Task: estimate the DFT-r2SCAN result for AgCuGa2La (space group I-4m2, no. 119).
Answer: density of states within about 0.2 eV of the Fermi level 0.513 states/eV per atom, Drude plasma energy (mean over directions) 5.431 eV, Drude plasma energy (in the basal plane) 4.935 eV, Drude plasma energy (along c) 6.307 eV, resistivity times mean free path, ρλ (mean over directions) 12.24 10⁻¹⁶ Ω m² and resistivity times mean free path, ρλ (in the basal plane) 14.57 10⁻¹⁶ Ω m²

Q: What does DFT-PBEsol give for strontium hafnate (space group R-3c, no. 167)?
A: The lowest optical phonon at the zone centre (negative if imaginary) is -41.50 cm⁻¹.

Task: estimate the DFT-HSE06 result for Be2SeTe3Zn2 (space group Cm, no. 8).
Answer: theoretical smallest direct gap 2.474 eV and hole mass (harmonic mean over directions) 0.292 m_e

Task: estimate the WC result for AgPtZn2 (space group Fm-3m, no. 225).
Answer: density of states within about 0.2 eV of the Fermi level 0.300 states/eV per atom and mean Fermi velocity 11.15 10⁵ m/s